Within DFT (r2SCAN), Ti3MoC3 (Cmcm) is found to have a root mean square Fermi velocity of 3.64 10⁵ m/s, a plasma frequency along the a axis of 2.64 eV, an unscreened plasma frequency along b of 3.32 eV and an ω_p,c of 2.81 eV.
AlFeO5Ti (Cmc21) was studied in r²SCAN+U, where its mean atomic volume equals 10.8 A^3/atom.
Within r²SCAN+rVV10, BaLiN (P213) is found to have a bulk modulus B_0 of 43 GPa.
As2BaBe2 (I4/mmm) was studied in hybrid DFT (HSE06), where its theoretical E_g (direct) equals 0.77 eV.